Computed values

Within r2SCAN, Sc3InN4 in I4/mmm is found to have a cell length a of 4.547 Å and a unit-cell edge length c of 9.123 Å.